Simulation summary

With r2SCAN+rVV10, we obtain for C₁₀H₁₁BrN₃O₃Re [#2] a V/N of 11.1 Å³/atom.
Calculations on LaMgAuZn2 [Imm2] with r2SCAN yield a V/N of 21.3 Å³/atom.
Calculations on SrRh₂GeAs [#107] with r2SCAN yield a V/N of 19.2 Å³/atom.
With r2SCAN, we obtain for the scandium ruthenium germanide Sc₄Ru₇Ge₆ [#229] a V/N of 15.7 Å³/atom.
With r2SCAN+rVV10, we obtain for the barium indium arsenide BaIn₂As [#99] a V/N of 30.1 Å³/atom.
Calculations on Na5Pr4Si4O16F [I-4] with r2SCAN yield a V/N of 13.2 Å³/atom.
With r2SCAN, we obtain for the iron aluminum carbide Fe₃AlC [#166] a V/N of 11.1 Å³/atom.
With r2SCAN+rVV10, we obtain for AsP [#12] a V/N of 23.5 Å³/atom.